Formula, System, Theory, Remark, Result
β-Si3N4(0001) with 6.0 NH2 and 6.0 NH per nm², "surface N atom (bonded to 2 H and Si, and to Ir of the adsorbate; 0.3 Å above the adsorbate-free surface's top heavy atom) beside the adsorbed product of the step N-H* + Ir(acac)3 → N-Ir(acac)2* + Hacac, coverage 0.67 per nm²", PBEsol ΔSCF on r²SCAN+rVV10 geometries, "its lab check passed, but had no case like this; the product may have lower forms", BE(N 1s) relative to E_vac of the surface prior to adsorption (single-line experimental calibration) 403.44 eV; ΔBE(N 1s) vs. the substrate peak 2.88 eV
α-cristobalite SiO2 (101) with silanol number α_OH = 4.9 nm⁻² (single silanols), "N atom (in F4H2NW; bonded to 2 H and W) of the adsorbed product of the step O-WF5* + NH3 → O-WF4(NH2)* + HF (earlier: WF6 binds at O-H and loses F as HF), adsorption density 0.61 nm⁻²", HSE06 ΔSCF on r²SCAN+rVV10 geometries, "its lab check passed, but had no case like this; the product may have lower forms", BE(N 1s) relative to E_vac of the surface prior to adsorption (single-line experimental calibration) 404.82 eV